Simulation summary

- tetragonal NbP (103) deposited on tetragonal BaWO4 (001): r²SCAN+rVV10 shortest distance across 2.26 Å, interface dipole 0.99 eV
- monoclinic Nb2Se3 (10-1) deposited on cubic TaRuSb (110): r²SCAN+rVV10 shortest distance across 2.51 Å, interface dipole 0.66 eV
- orthorhombic W2C (101) deposited on cubic Cs2SnCl6 (111): r²SCAN+rVV10 shortest distance across 2.47 Å, interface dipole 0.48 eV
- cubic GaSb (110) deposited on hexagonal CrSi2 (10-10): r²SCAN+rVV10 shortest distance across 2.60 Å
- hexagonal Cr2AlC (0001) deposited on trigonal La2O3 (0001): r²SCAN+rVV10 shortest distance across 2.03 Å, interface dipole 2.26 eV
- hexagonal WN (10-12) deposited on hexagonal YInO3 (10-10): r²SCAN+rVV10 shortest distance across 1.84 Å, interface dipole 1.58 eV
- tetragonal Ta2Ni (211) deposited on cubic Mg2Si (110): r²SCAN+rVV10 shortest distance across 2.27 Å, interface dipole 0.36 eV
- rhombohedral Bi (01-12) deposited on cubic MgO (100): r²SCAN+rVV10 shortest distance across 3.43 Å, interface dipole 0.28 eV